An O atom (neighbours In at 2.11 Å (which has 6 O), In at 2.14 Å (6 O), In at 2.18 Å (6 O), In at 2.43 Å (7 O), Zn at 2.49 Å (5 O)) in amorphous In-Ga-Zn oxide (In:Ga:Zn = 3:1:2) (defect-free, quenched sample 6, 1 eV broadening, energy scale calibrated to ZnO's measured peak) was studied in r2SCAN with a full core hole (remark: not checked against measurements; a learned potential made the glass), where its peak cross-section of the O K-edge absorption (1st of 3 peaks) equals 1.07 Mb, its peak cross-section of the O K-edge absorption (2nd of 3 peaks) equals 0.91 Mb and its peak cross-section of the O K-edge absorption (3rd of 3 peaks) equals 0.41 Mb. Within LAK with a full core hole on r2SCAN geometries, an O atom (of a hydroxyl; neighbours Ga at 1.84 Å (which has 4 O), Zn at 2.05 Å (4 O); H at 0.981 Å; 0.98 Å from the defect) at interstitial H (charge +1; as a hydroxyl; nearest metals Ga at 2.4 Å, Zn at 2.5 Å, Ga at 3.1 Å, Ga at 3.2 Å and Ga at 3.3 Å) in a-InGaZnO (In:Ga:Zn = 1:4:1) (spectrum broadened by 1 eV, photon energies calibrated using the experimental ZnO peak) (remark: not checked against measurements; a learned potential made the glass; includes a lasting rearrangement of the glass) is found to have a peak cross-section of the O K-edge absorption (1st of 2 peaks) of 1.40 Mb and a peak cross-section of the O K-edge absorption (2nd of 2 peaks) of 0.39 Mb. An O atom (neighbours Ga at 1.80 Å (which has 4 O), Zn at 1.94 Å (4 O), Zn at 1.98 Å (4 O)) in a-InGaZnO (In:Ga:Zn = 1:3:2) (melt-quench model no. 8, without defects, 1 eV smearing, energy calibration from the experimental ZnO peak position) was studied in LAK with a full core hole on r2SCAN geometries (remark: not checked against measurements; a learned potential made the glass), where its peak cross-section of the O K-edge absorption (1st of 2 peaks) equals 1.07 Mb and its peak cross-section of the O K-edge absorption (2nd of 2 peaks) equals 0.35 Mb. Within r2SCAN with a full core hole, an O atom (neighbours In at 1.97 Å (which has 5 O), In at 2.10 Å (6 O), In at 2.20 Å (5 O)) in a-InGaZnO (In:Ga:Zn = 10:1:1) (melt-quench model no. 5, without defects, 1 eV smearing, energy calibration from the experimental ZnO peak position) (remark: not checked against measurements; a learned potential made the glass) is found to have a peak cross-section of the O K-edge absorption (1st of 3 peaks) of 0.77 Mb, a peak cross-section of the O K-edge absorption (2nd of 3 peaks) of 0.72 Mb and a peak cross-section of the O K-edge absorption (3rd of 3 peaks) of 0.57 Mb. An O atom (neighbours Ga at 1.80 Å (which has 4 O), In at 2.17 Å (5 O), In at 2.29 Å (5 O)) in a-InGaZnO4 (low density, 4.75 g/cc) (melt-quench model no. 6, without defects, 1 eV smearing, energy calibration from the experimental ZnO peak position) was studied in r2SCAN with a full core hole (remark: not checked against measurements; a learned potential made the glass), where its peak cross-section of the O K-edge absorption (1st of 3 peaks) equals 1.03 Mb, its peak cross-section of the O K-edge absorption (2nd of 3 peaks) equals 0.80 Mb and its peak cross-section of the O K-edge absorption (3rd of 3 peaks) equals 0.39 Mb. An O atom (of a hydroxyl; neighbours Ga at 2.05 Å (which has 5 O), In at 2.20 Å (6 O), In at 2.47 Å (5 O); H at 1.000 Å; 1.0 Å from the defect) at interstitial H (charge +1; as a hydroxyl; nearest metals Ga at 2.4 Å, In at 2.6 Å, In at 2.7 Å, In at 2.9 Å and In at 3.1 Å) in amorphous ternary oxide containing indium and gallium in a mole ratio of 3 to 1 (spectrum broadened by 1 eV, photon energies calibrated using the experimental ZnO peak) was studied in r2SCAN with half a core hole (remark: not checked against measurements; a learned potential made the glass), where its peak cross-section of the O K-edge absorption (1st of 2 peaks) equals 0.77 Mb and its peak cross-section of the O K-edge absorption (2nd of 2 peaks) equals 1.42 Mb. An O atom (neighbours Zn at 1.91 Å (which has 4 O), Zn at 1.96 Å (5 O), Zn at 1.99 Å (5 O), Zn at 2.00 Å (5 O)) in amorphous ternary oxide containing gallium and zinc in a mole ratio of 1 to 2 (melt-quench model no. 3, without defects, 1 eV smearing, energy calibration from the experimental ZnO peak position) was studied in r2SCAN with a full core hole (remark: not checked against measurements; a learned potential made the glass), where its peak cross-section of the O K-edge absorption (1st of 3 peaks) equals 1.21 Mb, its peak cross-section of the O K-edge absorption (2nd of 3 peaks) equals 0.55 Mb and its peak cross-section of the O K-edge absorption (3rd of 3 peaks) equals 0.46 Mb. An O atom (neighbours Ga at 1.82 Å (which has 4 O), Zn at 1.93 Å (4 O), Zn at 1.94 Å (4 O)) in amorphous ternary oxide containing gallium and zinc in a mole ratio of 2 to 1 (melt-quench model no. 2, without defects, 1 eV smearing, energy calibration from the experimental ZnO peak position) was studied in r2SCAN with half a core hole (remark: not checked against measurements; a learned potential made the glass), where its peak cross-section of the O K-edge absorption (1st of 2 peaks) equals 1.45 Mb and its peak cross-section of the O K-edge absorption (2nd of 2 peaks) equals 0.53 Mb.